Computed values

| formula | symmetry | case | method | remark | theoretical band gap [eV] | experimental value |
|---|---|---|---|---|---|---|
| HfCo<sub>3</sub> | No. 166 | - | PBEsol | - | 0.00 | - |
| ordered SrBr<sub>0.5</sub>I<sub>1.5</sub> | No. 156 | - | HSE06@PBE | - | 4.81 | - |
| cubic disilver oxide | No. 224 | -1.5% biaxial strain in the (001) plane, other dimensions held | PBE+D3(BJ) | doubtful: the gap is so narrow that the bands may be crossed or inverted | 0.09 | unstrained Ag2O (Pn-3m): band gap = 1.35 eV (approximate) |
| CaSrHf<sub>2</sub>O<sub>6</sub> | No. 123 | - | PBE | - | 3.82 | - |